## Au2In3Ga9 [Immm]
r2SCAN meta-GGA results
C_abs/V of a small sphere in water (400–700 nm): 5.9 μm²/μm³
C_abs/V of a small sphere in water (700–1350 nm): 1.7 μm²/μm³

## orthorhombic Ga5Y3 [Pnma]
r2SCAN meta-GGA results
resistivity × MFP, worst axis: 38.2 ×10⁻¹⁶ Ω m²

## cubic BiCa6O8 [Fm-3m]
r2SCAN meta-GGA results
formation energy from the elements: -2.77 eV per atom

## tetragonal NiCu2Ge [I4/mmm]
r2SCAN meta-GGA results
number of 3d electrons per copper atom in filled states: 9.7
DOS-weighted average of E − EF over occupied Cu 3d states: -3.32 eV
number of 3d electrons per nickel atom in filled states: 9.0
DOS-weighted average of E − EF over occupied Ni 3d states: -1.79 eV
number of 4s electrons per germanium atom in filled states: 1.5
DOS-weighted average of E − EF over occupied Ge 4s states: -9.49 eV